Calculated properties

Formula; Case; Method; Voronoi atomic spin population ρ [electrons]
germanium (Ge); (C_Ge + N_Ge) complex, at the measured lattice, charge 0, spin 1/2, about C3v symmetry, nucleus: Ge with 4 Ge at 2.45 Å, 7.51 Å from the atom with the most spin, mean of 3 alike; DD-PBE0 on HSE06 geometries; 0.007